Compound	Symmetry	System	Theory	Remark	Principal component of A(¹⁷O) with the smallest absolute value [MHz]	Intermediate-magnitude principal value of the ¹⁷O hyperfine tensor [MHz]	¹⁷O A-tensor eigenvalue of largest magnitude [MHz]	Core spin-polarisation contribution to A_iso(¹⁷O) [MHz]
m-ZrO₂	-	Va_O defect, charge -1, spin 1/2, on the O site with 4 Zr at a mean 2.21 Å, about C1 symmetry, nucleus: O with 4 Zr at 2.13 to 2.30 Å, 3.94 Å from the atom with the most spin	DFT-HSE06	-	1.08	1.28	-9.27	2.05
rutile GeO₂	P4₂/mnm	(N_O + Va_O) complex, charge +2, spin 1/2, about C2v symmetry, nucleus: O with 3 Ge at 1.88 to 1.92 Å, 2.58 Å from the atom with the most spin, mean of 4 alike	DFT-HSE06	-	-1.98	-2.85	-17.0	3.28
alpha-quartz SiO2	P3221	Ge on Si's site next to interstitial O, charge +1, spin 1/2, about C1 symmetry, nucleus: O with 1 Si at 1.64 Å and 1 Ge at 1.70 Å, 2.63 Å from the atom with the most spin	DFT-HSE06	-	-2.42	-2.66	-16.5	3.48
wurtzite ZnO	P63mc	interstitial O, charge +1, spin 1/2, about C1 symmetry, nucleus: O with 1 O at 1.32 Å and 2 Zn at 2.07 Å, part of the defect and with the most spin, mean of 2 alike	DFT-HSE06	-	38.0	40.5	-198	64.7
monoclinic HfO₂	P2₁/c	Moᵢ defect, charge +3, spin 1/2, about C1 symmetry, nucleus: O with 1 Mo at 2.09 Å, 3 Hf at 2.10 to 2.28 Å and 1 O at 2.40 Å, 2.09 Å from the atom with the most spin	DFT-HSE06	-	1.31	-1.36	-14.6	2.36
Si₂N₂O	Cmc2₁	(F_O + Va_N) complex, charge +1, spin 1/2, about C1 symmetry, nucleus: O with 2 Si at 1.60 to 1.64 Å, 3.82 Å from the atom with the most spin	DFT-HSE06	this charge is never the stable one	-45.4	-46.0	-62.3	3.39
rutile TiO2	P42/mnm	interstitial H next to interstitial H, charge +1, spin 1/2, about C1 symmetry, nucleus: O with 3 Ti at 1.85 to 2.04 Å, 2.04 Å from the atom with the most spin	DFT-HSE06	this charge is never the stable one	0.11	7.81	9.61	-1.02
cubic Y₂O₃	-	Oᵢ defect, charge -1, spin 1/2, about C1 symmetry, nucleus: O with 4 Y at 2.24 to 2.34 Å and 1 O at 2.29 Å, 2.29 Å from the atom with the most spin	DFT-HSE06	this charge is never the stable one	-12.7	-13.2	-141	36.7
HfZrO4	Pc	C on O's site next to a vacancy of O, polar orthorhombic phase, Hf and Zr in alternate (001) planes, charge +3, spin 1/2, on the O site with 1 Hf and 2 Zr at a mean 2.11 Å and the O site with 2 Hf and 1 Zr at a mean 2.11 Å, about C1 symmetry, nucleus: O with 2 Hf at 2.11 to 2.26 Å and 2 Zr at 2.15 to 2.29 Å, 2.64 Å from the atom with the most spin	DFT-HSE06	-	-8.80	-9.05	-18.9	2.25
InGaZnO₄	P2/m	(Li_Zn + Si_Ga) complex, Ga and Zn ordered in rows, charge +1, spin 1/2, about C1 symmetry, nucleus: O with 1 Ga at 1.92 Å, 1 Li at 2.02 Å and 1 Zn at 2.03 Å, with the most spin	DFT-HSE06	-	76.1	77.7	-306	109
monoclinic Ga₂O₃	-	Cu_Ga defect, charge +1, spin 3/2, on the Ga site with 6 O at a mean 2.00 Å, about Cs symmetry, nucleus: O with 2 Ga at 1.84 to 1.94 Å and 1 Cu at 1.95 Å, 1.95 Å from the atom with the most spin, mean of 2 alike	DFT-HSE06	-	-11.0	-12.1	-40.8	8.16
α-Al2O3	R-3c	interstitial O next to interstitial O, charge -1, spin 1/2, about C1 symmetry, nucleus: O with 3 Al at 1.80 to 1.86 Å, 2.19 Å from the atom with the most spin	DFT-HSE06	this charge is never the stable one	-4.88	-5.03	-34.1	7.64